Simulation summary

| formula | symmetry | system | functional | shear stress σ$_s$ [GPa] |
|---|---|---|---|---|
| TiSnPtS$_6$ | P3m1 | +5.4% [1$\bar{1}$00]/[11$\bar{2}$0] shear strain | rVV10 | 2.683 |